Q: What does r2SCAN give for NiFeYbGe$_2$ [I$\bar{4}$m2]?
A: The field gradient Vzz (Ge) is 7.78 ×10²¹ V/m², the field gradient's asymmetry (Ge) is 0.76, the quadrupole coupling size (Ge) is 36.9 MHz and the highest NQR line (Ge) is 5.85 MHz.

Q: What does r2SCAN give for Sc2MgRh3 [P-3m1]?
A: The field gradient Vzz (Mg) is -0.03 ×10²¹ V/m².